formula  space group  system  functional  remark  result
BaEr2NiO5  Immm  -  r2SCAN+U  -  bulk modulus 152 GPa
LaRuSn$_{2}$  No. 63  -  r2SCAN  -  bulk modulus 92 GPa
ScRh$_{3}$Si$_{2}$(20$\bar{2}$1) surface  No. 191  -  r2SCAN  perhaps lowered by a distortion  surface energy 1.69 J/m²
FeZr$_{3}$I$_{3}$  No. 11  -  r2SCAN+rVV10  -  shear modulus 21 GPa; Young's modulus 50 GPa
Sc$_{2}$ZrBC$_{3}$  No. 123  treated as non-magnetic  r2SCAN  -  formation energy -0.79 eV per atom
BaMgO2  P3121  -  r2SCAN  -  hole self-trapping energy 0.54 eV; depth of the self-trapped hole's level 1.45 eV; depth of the level of a hole self-trapped on O 1.45 eV
TaPt$_{3}$(100) surface  No. 59  -  r2SCAN  -  work function 5.08 eV
HgBiAs  P3m1  -  r2SCAN+rVV10  -  magnetic moment 0.00 μB per atom
YCu$_{9}$Si$_{2}$  No. 141  -  r2SCAN  -  magnetic moment 0.00 μB per atom
TiNbSi  Fmmm  -  r2SCAN  -  mean energy of a set of vacancies 2.91 eV
CoNi$_{3}$Si$_{4}$  No. 11  Br in an interstitial position  r2SCAN  with the framework broken  binding energy of one added Br atom -5.68 eV
CdPbSbAs  Cc  -  r2SCAN+rVV10  -  density 6.57 g/cm³; energy above competing phases 129 meV/atom; cohesive energy 2.56 eV/atom; states at Fermi level 0.03 per eV per atom